First-principles data

bare cubic TaN(100), distorted, Hf atom (bonded to 4 N, and to N of the surface) of intact adsorbed Hf(NMe2)4, coverage 0.65 per nm² / PBEsol ΔSCF on r2SCAN+rVV10 geometries (remark: its lab check passed, but had no case like this; the thin slab distorts; the surface is metastable, as it has a lower form; the slab is probably too thin, so it may be 0.4 eV off; its calibration, in a metal, may not carry over; less sure for a transition metal in a compound) / EB(Hf 4f7/2) (EF = 0, calibrated to one experimental line): 15.63 eV
gas-phase dissociation Pt(CO)2(NCMe) → Pt(CO)2 + MeCN, NCMe: acetonitrile / ωB97M-V//ωB97X-D3(BJ) (remark: not checked against measurements) / bond dissociation energy (BDE) at 0 K: 0.43 eV
amorphous Ga-Zn oxide (Ga:Zn = 1:5), Zn atom (bonded to 4 O; 3.52 Å from the defect) at an O vacancy (charge +2; the missing O was bonded to 1 Ga and 3 Zn; nearest metals Zn at 1.8 Å, Zn at 2.1 Å, Zn at 2.3 Å, Ga at 2.5 Å and Zn at 3.2 Å) / HSE06 on r2SCAN geometries (remark: such values missed their lab check; a learned potential made the glass) / C_Q(⁶⁷Zn): 22.5 MHz
reaction Si2H6* → 2 SiH3* on Ru/Si-terminated CsCl-type RuSi(110) precovered with 7.2 Cl per nm², supercell area of 0.97 nm² / harmonic transition-state theory on r2SCAN+rVV10//rev-vdW-DF2 (remark: the same calculation in rev-vdW-DF2 missed its lab check on clean surfaces' barriers; the surface itself rearranges; the layer rearranges into a higher form than its reference, and a lower one may exist) / decadic logarithm of the forward rate coefficient in s⁻¹ at 200 °C: 5.1 / decadic logarithm of the forward rate coefficient in s⁻¹ at 300 °C: 6.4 / decadic logarithm of the forward rate coefficient in s⁻¹ at 400 °C: 7.3 / log10 of the reverse rate constant in s⁻¹ at 300 °C, per site at unit coverages: 6.8
Sn in place of one Ru atom in the top plane of the Ru(10-11) surface / BEEF-vdW on rescaled rev-vdW-DF2 geometries (remark: the same calculation in rev-vdW-DF2 missed its lab check on pure metals) / E_sub (Sn replacing Ru, solid α-Sn and solid Ru references): -1.77 eV / E_seg (vs. equivalent site 4.4 Å deep, negative when this site is preferred): -2.45 eV
HCOOH* dissociation to HCOO* and H* on the Rh(111) surface with 1.9 preadsorbed EtCp ligands per nm², supercell area of 1.57 nm² / optB88-vdW//rev-vdW-DF2 (remark: the same calculation in rev-vdW-DF2 missed its lab check on clean surfaces' barriers; any barrier to entering the layer is left out) / transition-state energy referenced to the vapour-phase reactant: -0.57 eV
Zn-doped AlSb (F-43m, 6.25% of Al sites substituted, 1.1×10²¹ cm⁻³), ordered doping with neutral centers, lattice parameters constrained to undoped r2SCAN+rVV10 values, excluding spin-orbit coupling / LAK on r2SCAN geometries (remark: not checked against measurements) / height of the L valley above the bottom of the conduction band in the pure host: 0.216 eV / Δ(EL − Ec) of the L conduction valley on doping: -0.011 eV / Γ-valley energy relative to the conduction band minimum in the undoped host: 0.705 eV / shift of the Γ-point conduction band valley relative to EC after doping: -0.036 eV
a shorted capacitor of polar (Pca21) ZrO2 (001) between Mo(110) electrodes, 8 cation planes thick, bcc Mo strained to fit the film, abrupt single-domain model, polarization counted from cubic fluorite, with 1/2 F added for each outermost cation at its top interface, at the top electrode / LDA on r2SCAN+rVV10 geometries (remark: the same calculation in r2SCAN+rVV10 missed its lab check; includes any change in the interface's bonding) / ΔΦB for electrons (P away from electrode − P toward electrode): -0.10 eV